| compound | symmetry | system | method | result |
|---|---|---|---|---|
| YSc$_5$N$_6$ | #47 | biaxial ε$_∥$ = +1.6%, (001) plane | r2SCAN | longest distance from Y to its first shell of neighbours 2.375 Å; strain normal to the (001) plane -0.682 % |
| yttrium orthoniobate (YNbO$_4$) | #65 | pressure: 2.5 GPa | PBE | longest distance from Y to its first shell of neighbours 2.290 Å; change in volume -1.482 % |